Within r2SCAN on HSE06 geometries, Be on Al's site next to Sc on Al's site in wurtzite AlN (space group P63mc) (charge 0, spin 1/2, about C1 symmetry, nucleus: N with 3 Al at 1.88 to 1.89 Å, with the most spin) is found to have a ¹⁴N nuclear quadrupole coupling constant of 5.39 MHz and a site spin magnetisation (Voronoi-cell integration) of 0.733 electrons.